DFT results

FePt3Cu2 (Cmmm); PET-OMat-S (machine-learned potential); shear modulus (Hill average) 67.70 GPa; Young's modulus (Hill average) 180.6 GPa; Poisson's ratio (Hill average) 0.334; longitudinal speed of sound in a polycrystal 4.213 km/s; transverse speed of sound in a polycrystal 2.106 km/s; elastic Debye temperature 292.3 K
orthorhombic CoPdPt7 (Fmm2); PET-OMat-S (machine-learned potential); elastic Debye temperature 253.1 K
TiS3 (Cmcm), sheet, 2 layers; PBEsol+DMFT; largest lasting moment of a d shell in the paramagnet 0.036 μB; largest instantaneous moment of a d shell 1.487 μB
monoclinic Sr2ScNbO6 (010) (P21/c), 11.4 Å film; rev-vdW-DF2 (remark: doubtful: it includes the strain energy of another functional's geometry); surface energy 1.42 J/m2
A15 V3Sn, Sn-site As, 1 in 8; r²SCAN; substitution energy -1.62 eV
monoclinic Ag4AlGa3Te8 (Cm); GGA-PBEsol; calculated band gap 0.00 eV
monoclinic FeCoNiAu3 (Pm); GGA-PBEsol; density of states within about 0.4 eV of the Fermi level 0.839 states/eV per atom; spin polarisation near the Fermi level -58.41 %; largest spin moment on one atom 2.935 μB; energy of mixing from FeCoNi4 and FeCoAu4 in the Amm2 structure 27.46 meV/atom
NbCu2 (P63/mmc); PET-MAD-S 1.6 (machine-learned potential) (remark: without LO-TO splitting); top optical phonon 331 cm-1
monoclinic CuIn2Se3Cl (Cm); LDA (remark: doubtful: it includes the strain energy of another functional's geometry); energy of formation -0.54 eV/atom
In2MnTeO8 (Cmmm); r²SCAN; largest spin moment on one atom 2.642 μB
rhombohedral CsRb2Ag3Bi2 (R-3m), Ag-site Pt, 1 in 12; r²SCAN; lattice constant a 6.516 Å; lattice constant c 23.45 Å; mean distance from the doped site to its 2 nearest neighbours 2.706 Å; change in volume per atom -0.893 %
monoclinic Pd2NiAg3Sn2 (Pm); r²SCAN; density of states within about 0.4 eV of the Fermi level 0.453 states/eV per atom
tetragonal V5Ru2Fe (100) (I4/mmm), 6.2 Å film; r²SCAN; work function 4.76 eV
monoclinic CrPS3Te (C2/m); rVV10; net moment 0.50 μB/atom
TiSe (P-6m2), (11-20) surface, 10.1 Å film; HISS; work function 3.67 eV
hexagonal Ti3Ta2Ge3 (P63/mcm), neutral Ti antisite on the Ge site, 32-atom cell; r²SCAN; density of states within about 0.4 eV of the Fermi level 0.665 states/eV per atom